Calculated properties

- P3SSc4 (#65): r²SCAN bulk modulus 104 GPa
- Al2Sr3Zn4 (#12): GGA-PBEsol density 4.44 g/cm³, energy above competing phases 23 meV/atom, states at Fermi level 0.59 per eV per atom
- SrSi2B2O8 (Pnma): r²SCAN shear modulus 63 GPa, Young's modulus 155 GPa
- BaO9Si4 (#150): a photodiode's simulation (drift-diffusion, with HSE06's gap and AMSET on r2SCAN's bands) (remark: for evenly absorbed light, since the calculation absorbs none) photodiode bandwidth 0.27 GHz, saturation current density 65.9 A/cm²